First-principles data

With r2SCAN, we obtain for 4H-SiC (space group P6₃mc) with 1.56% of the C atoms replaced by As (7.6×10²⁰ cm⁻³) (periodic array of neutral dopants, site beside 4 Si (hexagonal), at the undoped r2SCAN lattice, site symmetry 3m, no spin-orbit coupling) (remark: not checked against measurements; another form is close in energy, and other methods may prefer it) a Fermi level above the conduction band edge (undoped host with as many electrons in jellium) of 0.290 eV. With LDA, we obtain for wurtzite GaN with Mg on 8.33% of the cation sites and Si on 8.33% of the cation sites ((0001) film at 0% biaxial strain, one quasi-random Ga40Mg4Si4N48 cell) (remark: not checked against measurements) a static permittivity perpendicular to c (at fixed strain) of 9.78 and a static permittivity along c (at fixed strain) of 10.81. Calculations on interstitial H (charge -1; at the interface; nearest its centre are H at 0.0 Å, Si at 1.5 Å and O at 2.3 Å) in a stack of Si(001) with an overlayer of SiO2 (model 2) with PBEsol on HSE06 geometries (remark: atoms' shifts narrowly missed their lab check; one small model of the interface) yield an initial-state O 1s binding-energy shift caused by the defect (one atom 2.9 Å from the defect's centre) of -0.27 eV, an initial-state O 1s binding-energy shift caused by the defect (one atom 3.0 Å from the defect's centre) of -0.31 eV, an initial-state Si 2p binding-energy shift caused by the defect (one atom 3.0 Å from the defect's centre) of -0.39 eV, an initial-state Si 2p binding-energy shift caused by the defect (one atom 3.2 Å from the defect's centre) of -0.39 eV, an initial-state Si 2p binding-energy shift caused by the defect (one atom 3.4 Å from the defect's centre) of -0.24 eV and an initial-state O 1s binding-energy shift caused by the defect (one atom 3.4 Å from the defect's centre) of -0.39 eV. With rev-vdW-DF2, we obtain for a single substitutional Al impurity in the surface plane of Pd(111) a height of Al above the clean surface's top atoms of -0.19 Å, a displacement of Al from the lattice site of 0.19 Å, a distance from Al to the nearest Pd of 2.60 Å, a Bader charge of Al of 1.62 e and a largest displacement of a host atom of 0.06 Å. With HSE06, we obtain for Fe on Si's site in Si2N2O in Cmc21 (charge -1, spin 5/2, about C1 symmetry, nucleus: Si with 1 O at 1.58 Å and 3 N at 1.73 to 1.74 Å, 3.18 Å from the atom with the most spin) (remark: the isotropic part lacks core polarization) an isotropic ²⁹Si hyperfine coupling a of -5.01 MHz and an axial ²⁹Si hyperfine coupling b (A∥ = a + 2b) of -0.77 MHz. Calculations on Si on Sb's site at the antiphase boundary on (110) in GaSb in F-43m (charge -1, relative to its site in the bulk) with HSE06 on r²SCAN geometries (VASP) (remark: not checked against measurements) yield a site energy (1.2 Å from the fault's middle, beside 3 Ga and 1 Sb) of -0.123 eV and a site energy (3.2 Å from the fault's middle, beside 4 Ga) of 0.025 eV. With RPBE//r²SCAN+rVV10, we obtain for the etch step (*Si)Ge(OH)3 + HCl(g) → *SiH + GeCl(OH)3(g) (HCl breaking the last Ge-Si back bond) on Si(111) with a monolayer of H (one on each outermost Si atom) (1.15 nm² cell) (remark: not checked against measurements) an adsorption energy before reaction (negative if bound) of -0.14 eV, a reaction energy (from the separated reactants to the separated products) of -0.44 eV, a reaction energy (from the separated reactants to the adsorbed products, before desorption) of -0.31 eV and a desorption energy of the gaseous product of -0.13 eV. With HSE06 ΔSCF, we obtain for a Hf atom (bonded to 5 O at 1.93 to 2.13 Å; 2.0 Å from the defect's centre; 1.3 Å into the amorphous HfO2 from the interface) at an O vacancy (charge +2; 0.3 Å into the amorphous HfO2 from the interface) in a stack of amorphous HfO2 on amorphous SiO2 (remark: atoms' shifts narrowly missed their lab check; one small model of the interface; includes a wider rearrangement of the stack; atoms move off their sites; the frozen core made Hf's shifts 21% too large in test molecules) a core-level Hf 4f binding-energy shift (relative to the mean line inside the amorphous HfO2 without the defect) of 0.95 eV. With B2GP-PLYP-D3(BJ)//ωB97X-D3(BJ), we obtain for the gas-phase dissociation PGMEA → CH3OCH2CH(CH3)OCO + CH3 (parent molecule: 1-methoxy-2-propyl acetate) (remark: not checked against measurements) a bond dissociation energy at 0 K of 3.90 eV. Calculations on H2 adsorbed on bare θ-TaN(0001), ending in Ta (coverage 1.12 per nm², reacted: split into 2 × H (on Ta), 1 H-H bond opened) with r²SCAN+rVV10 (remark: this method missed its lab check; the surface is metastable, as it has a lower form) yield a reactive adsorption energy from the gas (negative if exothermic) of -2.92 eV. Calculations on the gas-phase reaction Hf(OiPr)4 → HfH(OiPr)3 + Me2CO with PBE0-D3(BJ) (remark: not checked against measurements; the saddle lies below the separated products) yield an activation enthalpy at 298 K (one step) of 184.0 kJ/mol and an activation entropy at 298 K and 1 bar (one step) of -19 J/(mol K). With r²SCAN+rVV10, we obtain for a shorted capacitor of tetragonal (P4mm) KNbO3 (001) between Ru-ended RuAl(001) electrodes (17 cation planes thick, ending in NbO2, CsCl-type RuAl strained to fit the film, abrupt single-domain model, planes counted from the interface that the polarization points away from) (remark: not checked against measurements; the electrode is strained by up to 5.8%) a density of states at the Fermi level in cation plane 13 of 0.017 per eV per cation, a density of states at the Fermi level in cation plane 14 of 0.00066 per eV per cation, a density of states at the Fermi level in cation plane 15 of 0.068 per eV per cation, a density of states at the Fermi level in cation plane 16 of 0.0063 per eV per cation and a density of states at the Fermi level in cation plane 17 of 0.11 per eV per cation. Calculations on an O atom (bonded to 3 In and 1 Ga; 3.66 Å from the defect) at interstitial H (charge -1; as H on metal; nearest metals Ga at 1.6 Å, Ga at 2.3 Å, In at 2.5 Å, Ga at 3.0 Å and Ga at 3.2 Å) in a-InGaZnO4 obtained at a quenching rate of 270 K ps⁻¹ with LAK on r²SCAN geometries (remark: such values missed their lab check; a learned potential made the glass; usually not the lowest form at this charge) yield a quadrupole coupling C_Q of ¹⁷O of -3.14 MHz. Calculations on Zr5Sb3Se in P6_3/mcm (r2SCAN structure) with PBEsol + Boltzmann transport with a constant mean free path (remark: the same calculation in r2SCAN missed its lab check) yield an ordinary weak-field Hall coefficient at 295 K (negative if electron-like) (field along a) of 0.611 ×10⁻¹⁰ m³/C, an ordinary weak-field Hall coefficient at 295 K (negative if electron-like) (field along c) of 7.97 ×10⁻¹⁰ m³/C and an ordinary weak-field Hall coefficient at 295 K (negative if electron-like) (averaged over directions) of 3.07 ×10⁻¹⁰ m³/C. With LAK on r²SCAN geometries, we obtain for an O atom (bonded to 3 In and 1 Ga at 1.98 to 2.25 Å) in amorphous In-Ga mixed oxide with a molar In-to-Ga ratio of 3:1 (defect-free, quenched sample 3) (remark: such values missed their lab check; a learned potential made the glass) a quadrupole coupling C_Q of ¹⁷O of -2.32 MHz. Calculations on Ti interstitial within a freestanding 1T-HfS2 monolayer with r²SCAN+rVV10+SOC (remark: a carrier spreads over the cell; the same atoms are lower as another defect; such values missed their lab check) yield a transition level above valence band (+1/0) of 1.36 eV, a transition level below conduction band (+1/0) of 0.20 eV and a transition level relative to the vacuum level (+1/0) of -5.28 eV.